* gas-phase oxidative addition Pt(CH3)2(cod) + SiH2Cl2 → Pt(SiH2Cl)(CH3)2(cod)Cl, cod: 1,5-cyclooctadiene: ωB97M-V//ωB97X-D3(BJ) (remark: this method missed its lab check on activation energies; part of the path wasn't followed, so the barrier may be higher) Δ‡H at 298 K referenced to the separated reactants (singlet reaction path) 88.3 kJ mol⁻¹
* reaction IrCl(CO)$_{3}$(g) + Si$_{2}$Cl$_{6}$(g) → Ir(SiCl$_{3}$)(CO)$_{3}$(g) + SiCl$_{4}$(g): PBE0-D3(BJ)//ωB97X-D3(BJ) (remark: not checked against measurements) H(TS) − ΣH(isolated starting reactants) at 298 K for step 2 of 2 on the singlet path -15.2 kJ mol⁻¹
* gas-phase silylation Cu(dmap)2 + SiHCl3 → Cu(SiCl3)(dmap) + Hdmap, Hdmap: 1-dimethylamino-2-propanol, dmap: 1-dimethylamino-2-propoxide: r²SCAN-D4//ωB97X-D3(BJ) (remark: not checked against measurements) enthalpy of TS 2 of 2 at 298 K relative to the separated reactants, doublet surface 28.8 kJ mol⁻¹
* gas-phase ligand exchange W((CH3)3CN)2(N(CH3)2)2 + BH3 → WH((CH3)3CN)2(N(CH3)2) + BH2N(CH3)2: r²SCAN-D4//ωB97X-D3(BJ) (remark: not checked against measurements) H(TS) − ΣH(isolated starting reactants) at 298 K for step 2 of 2 on the singlet path -96.8 kJ mol⁻¹
* gas-phase reaction Ru(cyclo[CHCHCHCHN])(EtCp) + SiH(OSiH3)3 → RuH(cyclo[CHCHCHCHN]) + Si(OSiH3)3(cyclo[C(CH2CH3)CHCHCHCH]), second reactant: a molecular model of a hydride; surface modeled: silica: PBE0-D3(BJ)//ωB97X-D3(BJ) (remark: not checked against measurements) H(TS) − ΣH(isolated starting reactants) at 298 K for step 1 of 2 on the singlet path 78.1 kJ mol⁻¹
* vapor-phase ligand metathesis of HfCl$_{4}$ with In(CH$_{3}$)$_{3}$ giving Hf(CH$_{3}$)Cl$_{3}$ and In(CH$_{3}$)$_{2}$Cl: PW6B95-D3(BJ)//ωB97X-D3(BJ) (remark: not checked against measurements) H(TS) − ΣH(isolated starting reactants) at 298 K for step 2 of 2 on the singlet path -29.3 kJ mol⁻¹
* vapor-phase ligand metathesis of BBr$_{3}$ with Al(CH$_{3}$)$_{2}$Cl giving BBr$_{2}$Cl and Al(CH$_{3}$)$_{2}$Br: CCSD(T)//ωB97X-D3(BJ) (remark: not checked against measurements; its basis overbinds saddles with such heavy atoms, so the barrier is probably too low) H(TS) − ΣH(isolated starting reactants) at 298 K for step 2 of 2 on the singlet path -24.6 kJ mol⁻¹
* the gas-phase oxidative addition TaHCp2 + SiH4 → TaH2(SiH3)Cp2: PBE0-D3(BJ)//ωB97X-D3(BJ) (remark: the same calculation in ωB97M-V missed its lab check on activation energies; one step's saddle wasn't found in DFT; strong spin-orbit coupling is left out) enthalpy of the activated complex at 298 K relative to the separated-reactant asymptote (triplet route, elementary step 1 of 2) 71.6 kJ mol⁻¹
* the gas-phase oxidative addition RhH(PF3)3 + SiH4 → RhH2(SiH3)(PF3)3: PBE0-D3(BJ)//ωB97X-D3(BJ) (remark: the same calculation in ωB97M-V missed its lab check on activation energies; a far lower saddle may exist) H(TS) − ΣH(isolated starting reactants) at 298 K for step 2 of 2 on the singlet path -48.7 kJ mol⁻¹
* vapor-phase ligand metathesis of Pt(CH$_{2}$CHCH$_{2}$)$_{2}$ with Si$_{2}$H$_{6}$ giving PtH(CH$_{2}$CHCH$_{2}$) and CH$_{2}$CHCH$_{2}$SiH$_{2}$SiH$_{3}$: PBE0-D3(BJ)//ωB97X-D3(BJ) (remark: not checked against measurements; a lower saddle may exist) H(TS) − ΣH(isolated starting reactants) at 298 K for step 1 of 2 on the singlet path 15.2 kJ mol⁻¹
* the gas-phase ligand exchange PtF6 + BCl3 → PtClF5 + BCl2F: PW6B95-D3(BJ)//ωB97X-D3(BJ) (remark: not checked against measurements; strong spin-orbit coupling is left out) enthalpy of the activated complex at 298 K relative to the separated-reactant asymptote (triplet route, elementary step 2 of 2) -52.9 kJ mol⁻¹
* gas-phase ligand scrambling SiH$_{2}$(OCH$_{3}$)$_{2}$ + SiH$_{4}$ → 2 SiH$_{3}$OCH$_{3}$: CCSD(T)//ωB97X-D3(BJ) (remark: not checked against measurements; part of the path wasn't followed, so the barrier may be higher) Δ‡H at 298 K referenced to the separated reactants (singlet reaction path) 106.4 kJ mol⁻¹
* the gas-phase ligand exchange Rh(EtCp)(cod) + AlH3 → RhH(cod) + AlH2(EtCp), cod: 1,5-cyclooctadiene: PBE0-D3(BJ)//ωB97X-D3(BJ) (remark: not checked against measurements; one step's saddle wasn't found in DFT) H(TS) − ΣH(isolated starting reactants) at 298 K for step 1 of 2 on the singlet path 4.2 kJ mol⁻¹
* the gas-phase ligand exchange WO(CH3)Cl3 + Al(CH3)3 → WO(CH3)2Cl2 + Al(CH3)2Cl: r²SCAN-D4//ωB97X-D3(BJ) (remark: not checked against measurements; DFT didn't confirm the whole path) H(TS) − ΣH(isolated starting reactants) at 298 K for step 2 of 2 on the singlet path -24.8 kJ mol⁻¹
* homogeneous gas-phase protolytic reaction between IrF$_{5}$I and HI producing IrF$_{4}$I$_{2}$ and HF: PBE0-D3(BJ)//ωB97X-D3(BJ) (remark: the same calculation in ωB97M-V missed its lab check on activation energies; strong spin-orbit coupling is left out) ΔH≠ at T = 298 K, quartet spin surface, step 1 of 2, relative to separated reactants 7.3 kJ mol⁻¹
* vapor-phase ligand metathesis of TaH(CH$_{3}$)$_{2}$Cl$_{2}$ with BH$_{3}$ giving TaH$_{2}$(CH$_{3}$)Cl$_{2}$ and BH$_{2}$CH$_{3}$: ωB97M-V//ωB97X-D3(BJ) (remark: not checked against measurements) H(TS) − ΣH(isolated starting reactants) at 298 K for step 2 of 2 on the singlet path -107.1 kJ mol⁻¹
* gas-phase protolysis Pt(CH3)3Cp + HBr → Pt(CH3)2CpBr + CH4: PBE0-D3(BJ)//ωB97X-D3(BJ) (remark: the same calculation in ωB97M-V missed its lab check on activation energies) H(TS) − ΣH(isolated starting reactants) at 298 K for step 1 of 2 on the singlet path 84.3 kJ mol⁻¹
* gas-phase ligand exchange Rh(EtCp)(CO)2 + AlCl3 → RhCl(CO)2 + Al(EtCp)Cl2: r²SCAN-D4//ωB97X-D3(BJ) (remark: not checked against measurements) H(TS) − ΣH(isolated starting reactants) at 298 K for step 2 of 2 on the singlet path 2.3 kJ mol⁻¹
* the gas-phase oxidative addition Ru(acac)2(CO) + N2H4 → Ru(acac)2(NH2)2(CO), acac: acetylacetonate: r²SCAN-D4//ωB97X-D3(BJ) (remark: the same calculation in ωB97M-V missed its lab check on activation energies; spin-contaminated) H(TS) − ΣH(isolated starting reactants) at 298 K for step 2 of 2 on the singlet path 62.8 kJ mol⁻¹
* homogeneous gas-phase protolytic reaction between RhF$_{6}$ and CH$_{3}$SH producing Rh(CH$_{3}$S)F$_{5}$ and HF: ωB97M-V//ωB97X-D3(BJ) (remark: this method missed its lab check on activation energies; DFT didn't confirm the whole path) ΔH≠ at T = 298 K, quartet spin surface, step 2 of 2, relative to separated reactants -224.0 kJ mol⁻¹